Computed values

compound  symmetry  system  theory  remark  result
InAu₂SbBi₂  -  slab cut parallel to the (112̄0) plane, about 9 Å thick (on the ordered crystal's own axes)  SG4  doubtful  electronic density of states near the Fermi level (within about 0.2 eV) 0.488 states/eV per atom
trigonal CrTl₂NaCl₆  P3̄m1  -  HSE12s  -  largest local magnetic moment (spin contribution) 2.912 Bohr magnetons
orthorhombic Pb₄SrSe₅ (010) surface  Immm  6.1 Å film  HSE06  -  ionisation energy 4.64 eV
EuRhSi3  I4mm  (100) surface, 8.3 Å film  PBEsol  -  average nearest-neighbour interatomic distance 2.484 Å; film thickness (nucleus to nucleus) 6.264 Å; shortest nearest-neighbor distance 2.301 Å
V6RhNi  Pm-3  -  LAK  -  electronic density of states near the Fermi level (within about 0.4 eV) 0.989 states/eV per atom
Ba2YB2O6Cl  P21/m  La substituting for Y, 1 in 4  r²SCAN  -  unit-cell edge length a 6.478 Å; b 5.328 Å; lattice constant c 11.40 Å; average distance from the dopant site to its 7 nearest neighbors 2.435 Å; change in cell volume per atom 1.889 %
Sn2Si7C  R3m  neutral Sn vacancy (next to 3 C and 1 Si), 40-atom cell, from the pure elements  MACE-MPA-0 (machine-learned potential)  -  defect formation energy 3.07 eV
tetragonal La₈Ge₅Bi  I4̄  Ga substitutional on Ge (Ga_{Ge}) (site 1 of 2), 1 in 10  LDA  -  electronic density of states near the Fermi level (within about 0.4 eV) 0.668 states/eV per atom